the reaction HCOOH* → HCOO* + H* on Mo(110) precovered with 1.7 (CH3)3CN per nm², 1.75 nm² cell / RPBE//rev-vdW-DF2 (remark: the clean surface's cell may differ in width; further bonds break past the saddle) / transition-state energy relative to that on the clean surface, both referenced to the gas phase -0.09 eV
reaction Ru(CH2CHCHCH2)(PhEt)* + O* → Ru(CH2CHCHCH2)* + cyclo[C(CH2CH3)CH(O)CHCHCHCH]* on Ru(10-15) precovered with 5.9 O per nm², 1.69 nm² cell, PhEt: ethylbenzene / optB88-vdW//rev-vdW-DF2 (remark: the same calculation in rev-vdW-DF2 missed its lab check on clean surfaces' barriers; the layer rearranges into a higher form than its reference, and a lower one may exist; the search may have missed a lower arrangement of the layer; the clean surface's value is doubtful; only an estimate, as no saddle converged; the clean surface's cell may differ in width; it binds differently on the clean surface) / transition-state energy relative to that on the clean surface, both referenced to the gas phase 0.34 eV
the reaction Ir(MeCp)(cod)* → Ir(cyclo[CCH2CH2CHCHCH2CH2CH])(MeCp)* + H* on Ir(111) precovered with 5.0 O per nm², 1.61 nm² cell, cod: 1,5-cyclooctadiene / optB88-vdW//rev-vdW-DF2 (remark: the same calculation in rev-vdW-DF2 missed its lab check on clean surfaces' barriers; the clean surface's cell may differ in width; the clean surface's value is doubtful) / transition-state energy relative to that on the clean surface, both referenced to the gas phase 0.16 eV
the reaction Rh(C2H4)2(Cp)* → Rh(cyclo[CCHCHCHCH])(C2H4)2* + H* on Rh(211) precovered with 7.3 CO per nm², 1.78 nm² cell / r²SCAN+rVV10//rev-vdW-DF2 (remark: the same calculation in rev-vdW-DF2 missed its lab check on clean surfaces' barriers; the clean surface was searched harder than the layer; the slab's lower magnetic state isn't used; the clean surface's value is doubtful) / transition-state energy relative to that on the clean surface, both referenced to the gas phase 1.31 eV